| crystal | symmetry | case | theory | remark | result |
|---|---|---|---|---|---|
| Sn2PtS3Se3 | Cm, No. 8 | +0.8% biaxial strain in the (001) plane | r2SCAN+rVV10 | - | energy difference ΔE with respect to the unstrained lattice 1.435 meV per atom; average in-plane stress (σ_xx + σ_yy)/2 (tensile > 0) 1.233 GPa |
| Ru11Rh | Amm2 | +2.4% biaxial strain in the (010) plane, other dimensions held | r2SCAN meta-GGA | doubtful | energy difference ΔE with respect to the unstrained lattice 37.25 meV per atom |
| Rb2PdC2 | P-3m1, No. 164 | +1.5% biaxial strain in the (0001) plane, other dimensions held | PET-MAD-S 1.6+D3(BJ) (machine-learned potential) | - | energy difference ΔE with respect to the unstrained lattice 2.185 meV per atom; average in-plane stress (σ_xx + σ_yy)/2 (tensile > 0) 0.872 GPa |
| Ga5AlAs6 | P3m1 | +1.6% uniaxial strain along [1-100] | GFN1-xTB (tight binding) | - | energy difference ΔE with respect to the unstrained lattice 1.338 meV per atom; applied uniaxial stress (σ > 0 for tension) 1.190 GPa |
| SnGeSeTe | Pmc21 | +1% biaxial strain in the (100) plane | rev-vdW-DF2 | - | energy difference ΔE with respect to the unstrained lattice 0.652 meV per atom; average in-plane stress (σ_xx + σ_yy)/2 (tensile > 0) 0.448 GPa |
| cubic boron nitride | - | -3% uniaxial strain along [111] | r2SCAN meta-GGA | - | energy difference ΔE with respect to the unstrained lattice 18.00 meV per atom; applied uniaxial stress (σ > 0 for tension) -32.77 GPa |
| TiNbAl6 | Cmmm, No. 65 | -1% uniaxial strain along [100] | PET-OMat-S (machine-learned potential) | - | energy difference ΔE with respect to the unstrained lattice 1.266 meV per atom; applied uniaxial stress (σ > 0 for tension) -2.592 GPa |
| ordered Sn0.5Ge0.5Te | Cm, No. 8 | +2.4% shear strain between [001] and [010] | DFT (PBEsol) | - | energy difference ΔE with respect to the unstrained lattice 1.920 meV per atom; shear stress σ_s 0.893 GPa |
| GaAlN2 | P3m1 | -1% biaxial strain in the (0001) plane | PET-OMAD-S+D3(BJ) (machine-learned potential) | - | energy difference ΔE with respect to the unstrained lattice 2.974 meV per atom; average in-plane stress (σ_xx + σ_yy)/2 (tensile > 0) -4.513 GPa |
| ZrNiGe2 | Pmn21, No. 31 | +1.5% biaxial strain in the (001) plane, other dimensions held | PET-OMAD-S (machine-learned potential) | - | energy difference ΔE with respect to the unstrained lattice 6.530 meV per atom; average in-plane stress (σ_xx + σ_yy)/2 (tensile > 0) 4.244 GPa |
| chalcopyrite copper aluminum diselenide | - | +3% biaxial strain in the (001) plane | DFT (PBEsol) | - | energy difference ΔE with respect to the unstrained lattice 8.915 meV per atom; average in-plane stress (σ_xx + σ_yy)/2 (tensile > 0) 2.210 GPa |
| ordered LiCl0.5I0.5 | R-3m, No. 166 | -3.6% biaxial strain in the (10-10) plane, other dimensions held | DFT-LDA | - | energy difference ΔE with respect to the unstrained lattice 14.15 meV per atom; average in-plane stress (σ_xx + σ_yy)/2 (tensile > 0) -3.285 GPa |
| AgAu2 | Cmcm, No. 63 | -1% biaxial strain in the (001) plane | EAM (force field) | - | energy difference ΔE with respect to the unstrained lattice 1.005 meV per atom; average in-plane stress (σ_xx + σ_yy)/2 (tensile > 0) -0.988 GPa |
| YIn2N3 | C2/c, No. 15 | -4.5% biaxial strain in the (001) plane | r2SCAN meta-GGA | - | energy difference ΔE with respect to the unstrained lattice 71.61 meV per atom; average in-plane stress (σ_xx + σ_yy)/2 (tensile > 0) -20.21 GPa |
| ordered Ga0.5In0.5As0.5Sb0.5 | P3m1, No. 156 | -0.75% biaxial strain in the (0001) plane | DFT (PBE) | - | energy difference ΔE with respect to the unstrained lattice 1.063 meV per atom; average in-plane stress (σ_xx + σ_yy)/2 (tensile > 0) -0.769 GPa |
| wurtzite boron phosphide | - | -0.5% biaxial strain in the (0001) plane | PET-OMat-S (machine-learned potential) | - | energy difference ΔE with respect to the unstrained lattice 0.811 meV per atom; average in-plane stress (σ_xx + σ_yy)/2 (tensile > 0) -2.223 GPa |
| SnSi7 | Amm2 | -1% biaxial strain in the (001) plane | r2SCAN meta-GGA | - | energy difference ΔE with respect to the unstrained lattice 2.215 meV per atom; average in-plane stress (σ_xx + σ_yy)/2 (tensile > 0) -1.661 GPa |
| KLiSnN2 | P-4m2, No. 115 | -1% biaxial strain in the (100) plane | PET-OMat-S (machine-learned potential) | - | energy difference ΔE with respect to the unstrained lattice 1.221 meV per atom; average in-plane stress (σ_xx + σ_yy)/2 (tensile > 0) -1.132 GPa |
| NaGe2N3 | Cmc21 | -2.25% uniaxial strain along [010] | DFT (PBE) | - | energy difference ΔE with respect to the unstrained lattice 3.905 meV per atom; applied uniaxial stress (σ > 0 for tension) -4.396 GPa |
| TiNbMo2 | Imm2, No. 44 | -1.6% uniaxial strain along [100] | PET-OMat-S (machine-learned potential) | - | energy difference ΔE with respect to the unstrained lattice 2.954 meV per atom; applied uniaxial stress (σ > 0 for tension) -3.599 GPa |
| ZrTi2N2O | I4mm | +1% biaxial strain in the (100) plane | MACE-MPA-0 (machine-learned potential) | - | energy difference ΔE with respect to the unstrained lattice 2.307 meV per atom; average in-plane stress (σ_xx + σ_yy)/2 (tensile > 0) 3.408 GPa |
| Nb4InC3 | P63/mmc, No. 194 | +1.6% uniaxial strain along [0001], other dimensions held | SevenNet-l3i5 (machine-learned potential) | - | energy difference ΔE with respect to the unstrained lattice 3.901 meV per atom; applied uniaxial stress (σ > 0 for tension) 5.575 GPa |
| Ag6STeI2 | C2, No. 5 | -0.75% uniaxial strain along [001] | PET-OMAD-S (machine-learned potential) | - | energy difference ΔE with respect to the unstrained lattice 0.071 meV per atom; applied uniaxial stress (σ > 0 for tension) -0.131 GPa |
| ordered Hf0.5Zr0.5O2 | Pc, No. 7 | -3% biaxial strain in the (001) plane | PET-OMat-S+D3(BJ) (machine-learned potential) | - | energy difference ΔE with respect to the unstrained lattice 25.55 meV per atom; average in-plane stress (σ_xx + σ_yy)/2 (tensile > 0) -11.70 GPa |
| tetragonal hafnium oxide | - | -1.2% biaxial strain in the (001) plane | DFT (PBEsol) | doubtful | energy difference ΔE with respect to the unstrained lattice 6.349 meV per atom |
| TiO2 | Pnma | +0.75% shear strain between [100] and [001] | PET-OMat-S (machine-learned potential) | - | energy difference ΔE with respect to the unstrained lattice 0.083 meV per atom; shear stress σ_s 0.164 GPa |
| SrMgS2 | R-3m, No. 166 | +1% uniaxial strain along [11-20] | PET-MAD-S 1.6 (machine-learned potential) | - | energy difference ΔE with respect to the unstrained lattice 0.529 meV per atom; applied uniaxial stress (σ > 0 for tension) 0.792 GPa |
| tin ditelluride (SnTe2) | Fd-3m, No. 227 | +1.5% biaxial strain in the (001) plane | r2SCAN meta-GGA | doubtful: it includes the strain energy of another functional's geometry | energy difference ΔE with respect to the unstrained lattice -8.819 meV per atom |
| Cd3SeTe2 | I-4m2, No. 119 | +1.6% biaxial strain in the (001) plane, other dimensions held | bond-order (force field) | - | energy difference ΔE with respect to the unstrained lattice 4.554 meV per atom; average in-plane stress (σ_xx + σ_yy)/2 (tensile > 0) 1.390 GPa |
| RuFe2Pd | P4/mmm, No. 123 | -0.8% uniaxial strain along [100] | MACE-MPA-0 (machine-learned potential) | - | energy difference ΔE with respect to the unstrained lattice 0.081 meV per atom; applied uniaxial stress (σ > 0 for tension) -0.257 GPa |
| Ti3SnO8 | C2/m, No. 12 | +2.4% biaxial strain in the (001) plane, other dimensions held | rigid-ion Morse (force field) | - | energy difference ΔE with respect to the unstrained lattice 19.41 meV per atom; average in-plane stress (σ_xx + σ_yy)/2 (tensile > 0) 11.34 GPa |
| dimagnesium carbide (Mg2C) | Fm-3m, No. 225 | -1.2% uniaxial strain along [001] | DFT-LDA | - | energy difference ΔE with respect to the unstrained lattice 1.852 meV per atom; applied uniaxial stress (σ > 0 for tension) -3.713 GPa |